Within ωB97X-D3(BJ), gaseous WS3⁻ (doublet, anion of: tungsten trisulfide) is found to have a harmonic vibrational wavenumber (mode 1 of 6, in increasing order) of 44 1/cm, a harmonic vibrational wavenumber (mode 2 of 6, in increasing order) of 155 1/cm, a harmonic vibrational wavenumber (mode 3 of 6, in increasing order) of 155 1/cm, a harmonic vibrational wavenumber (mode 4 of 6, in increasing order) of 527 1/cm, a harmonic vibrational wavenumber (mode 5 of 6, in increasing order) of 535 1/cm and a harmonic vibrational wavenumber (mode 6 of 6, in increasing order) of 535 1/cm.

The band of the scissor of SiH2 bonded to C and Si (one mode per cell) at the reacting site after the step SiH3CH3(g) → SiH2CH3* + H* (at two bonded surface atoms (bare Si and bare Si)) on Si(110) with adsorbed H covering the rest of the surface (in-plane cell area of 1.3 nm²) was studied in r²SCAN+rVV10 (remark: the product may have lower forms), where its band position (harmonic approximation) equals 934 1/cm and its harmonic freq. (deuterated, H → D) equals 686 1/cm.

Within PBEsol at r²SCAN's lattice, C on O's site next to C on Si's site in alpha-quartz SiO2 (space group P3221) (charge +2, C1 symmetry, local vibrational mode: the 3rd highest of 4) (remark: its lab check passed, but had no case like this) is found to have a harmonic wavenumber ν̃ of 1430 1/cm.

The band of the skeletal bend at C bonded to three C and Hf (mixed with the skeletal bend at CH bonded to two C and Hf; one mode per cell) at the reacting site after the step O-H* + Hf(MeCp)2Me(OMe) → O-Hf(MeCp)2(OMe)* + CH4 on hydroxylated (0001) surface of α-Al2O3 at a bridging OH coverage of 15.3 nm⁻² (in-plane cell area of 1.4 nm²) was studied in DFT (PBEsol) (remark: such values missed their lab check in r2SCAN+rVV10; the product may have lower forms), where its band position (harmonic approximation) equals 610 1/cm.

Within PBEsol at r²SCAN's lattice, C on Si's site next to Hf on Si's site in beta-Si3N4 (space group P63/m) (charge 0, C1 but nearly Cs symmetry, local vibrational mode: the highest of 2, mainly a stretch of N-C) is found to have a harmonic wavenumber ν̃ of 1328 1/cm.

A nearest-neighbor H_{i}–H_{i} pair in monoclinic Ga2O3 (charge 0, Cs symmetry, local vibrational mode: the 4th highest of 4, mainly a rattling of the whole H2 molecule) was studied in DFT (r2SCAN) (remark: the structure may be metastable in r2SCAN; may lie within the host's longitudinal optical band), where its harmonic wavenumber ν̃ equals 854 1/cm.

Within ωB97X-D3(BJ), gaseous FeI(CO)⁺ (quintet, cation of: carbonyliodoiron) is found to have a harmonic vibrational wavenumber (mode 1 of 6, in increasing order) of 15 1/cm, a harmonic vibrational wavenumber (mode 2 of 6, in increasing order) of 209 1/cm, a harmonic vibrational wavenumber (mode 3 of 6, in increasing order) of 260 1/cm, a harmonic vibrational wavenumber (mode 4 of 6, in increasing order) of 263 1/cm, a harmonic vibrational wavenumber (mode 5 of 6, in increasing order) of 369 1/cm and a harmonic vibrational wavenumber (mode 6 of 6, in increasing order) of 2370 1/cm.

The band of the symmetric Mo-O stretch of O bonded to Hf and Mo (mixed with the skeletal bend at Hf bonded to seven O; one mode per cell) at the reacting site after the step O-H* + MoO2Cl2 → O-MoO2Cl* + HCl on hydroxylated m-HfO2(-111) with 2.3 terminal and 2.3 bridging OH groups per nm² (in-plane cell area of 1.3 nm²) was studied in DFT (PBEsol) (remark: such values missed their lab check in r2SCAN+rVV10; the product may have lower forms), where its band position (harmonic approximation) equals 863 1/cm.

Within ωB97X-D3(BJ), gaseous WSF2 (name: difluorosulfidotungsten) is found to have a harmonic vibrational wavenumber (mode 1 of 6, in increasing order) of 129 1/cm, a harmonic vibrational wavenumber (mode 2 of 6, in increasing order) of 173 1/cm, a harmonic vibrational wavenumber (mode 3 of 6, in increasing order) of 186 1/cm, a harmonic vibrational wavenumber (mode 4 of 6, in increasing order) of 616 1/cm, a harmonic vibrational wavenumber (mode 5 of 6, in increasing order) of 669 1/cm and a harmonic vibrational wavenumber (mode 6 of 6, in increasing order) of 723 1/cm.

Within HSE06 at r²SCAN's lattice, H_{i} in zinc-blende AlAs (space group F-43m) (charge +1, Cs but nearly C3v symmetry, local vibrational mode: the highest of 6, mainly a stretch of As-H) (remark: rough, as the stretch pulls hard on its neighbours) is found to have a harmonic wavenumber for a supercell of 64 lattice sites with single-k-point sampling of 2121 1/cm.

A nearest-neighbor S_{C}–H_{i} pair in 4H-SiC (4H polytype, charge +1, Cs symmetry, local vibrational mode: the highest of 3, mainly a stretch of Si-H) was studied in HSE06 at r²SCAN's lattice, where its harmonic wavenumber ν̃ equals 2182 1/cm.

A nearest-neighbor Sc_{Al}–H_{i} pair in wurtzite AlN (charge +1, Cs symmetry, local vibrational mode: the 3rd highest of 3, a bend or wag of H across its bond to N) was studied in HSE06 at r²SCAN's lattice, where its harmonic wavenumber ν̃ equals 991 1/cm.

Within r²SCAN+rVV10, the band of the bend of OH bonded to three La (mixed with the bend of OH bonded to two La; the 4th highest in wavenumber of 6 such; 5 modes per cell) on hydroxylated h-La2O3(0001) (10.0 OH nm⁻²) (in-plane cell area of 1.2 nm²) (remark: such values missed their lab check in r2SCAN+rVV10; one of several forms of this termination) is found to have a harmonic vibrational frequency (intensity-weighted average) of 622 1/cm and a harmonic freq. (deuterated, H → D) of 467 1/cm.

Within DFT (r2SCAN), a nearest-neighbor Cd_{In}–O_{P} pair in zinc-blende InP (space group F-43m) (charge 0, C3v symmetry, local vibrational mode: the 2nd highest of 2, in a phonon gap) (remark: its lab check passed, but had no case like this; the structure may be metastable in r2SCAN) is found to have a harmonic wavenumber ν̃ of 227 1/cm, a harmonic wavenumber for a supercell of 64 lattice sites with single-k-point sampling of 237 1/cm and a harmonic vibrational frequency with ¹⁸O substituted for ¹⁶O at the defect O atom of 217 1/cm.

gaseous SOF2⁻ (doublet, anion of: thionyl fluoride) was studied in ωB97X-D3(BJ), where its harmonic vibrational wavenumber (mode 1 of 6, in increasing order) equals 195 1/cm, its harmonic vibrational wavenumber (mode 2 of 6, in increasing order) equals 272 1/cm, its harmonic vibrational wavenumber (mode 3 of 6, in increasing order) equals 357 1/cm, its harmonic vibrational wavenumber (mode 4 of 6, in increasing order) equals 409 1/cm, its harmonic vibrational wavenumber (mode 5 of 6, in increasing order) equals 473 1/cm and its harmonic vibrational wavenumber (mode 6 of 6, in increasing order) equals 1185 1/cm.

Within DFT (PBEsol), N_{Ge} in diamond-cubic Ge (space group Fd-3m) (at the measured lattice, charge +1, Td symmetry, local vibrational mode: the only one, 3-fold degenerate) is found to have a harmonic wavenumber for a supercell of 64 lattice sites with single-k-point sampling of 380 1/cm.

Within HSE06 at r²SCAN's lattice, a nearest-neighbor Be_{C}–H_{i} pair in diamond (C) (charge -1, Cs symmetry, local vibrational mode: the 2nd highest of 3) is found to have a harmonic wavenumber ν̃ of 2094 1/cm.

The band of the P-P stretch of PH2 bonded to P (mixed with the motion of the slab's own bonds; one mode per cell) at the reacting site after the step PH3(g) + H* → PH2* + H2(g) (at a surface P atom; with one H on each dimer) on H-covered In0.5Ga0.5P(001)-2×2 (1.3 nm² cell) was studied in r²SCAN+rVV10 (remark: the product may have lower forms), where its band position (harmonic approximation) equals 468 1/cm and its harmonic freq. (deuterated, H → D) equals 467 1/cm.

Within ωB97X-D3(BJ), gaseous AgCl(CO)⁻ (doublet, anion of: carbonylchlorosilver) is found to have a harmonic vibrational wavenumber (mode 1 of 6, in increasing order) of 63 1/cm, a harmonic vibrational wavenumber (mode 2 of 6, in increasing order) of 73 1/cm, a harmonic vibrational wavenumber (mode 3 of 6, in increasing order) of 238 1/cm, a harmonic vibrational wavenumber (mode 4 of 6, in increasing order) of 266 1/cm, a harmonic vibrational wavenumber (mode 5 of 6, in increasing order) of 368 1/cm and a harmonic vibrational wavenumber (mode 6 of 6, in increasing order) of 1826 1/cm.